Calculated properties

Task: estimate the HSE result for W on Hf's site in HfO2 [Pca21] (charge -3, spin 1/2, about C1 symmetry, nucleus: Hf with 8 O at 2.03 to 2.86 Å, 3.7 Å from the atom with the most spin) (remark: the electron may be partly the host's own).
Answer: net spin on the atom (in its Voronoi cell) 0.005 electrons and net d spin on the atom (in its PAW sphere) 0.004 electrons

Task: estimate the RPBE//rev-vdW-DF2 result for CCH2CHCC* → CCHCHCC* + H* on Ir(100) (remark: not checked against measurements).
Answer: reaction energy (each species adsorbed separately) 0.00 eV